crystal & symmetry & case & theory & substitution energy [eV] \\
\hline
AlCuAgSc & F4̄3m, cubic & Pb replacing Al (PbAl), 1 in 8 & r²SCAN & 0.69 \\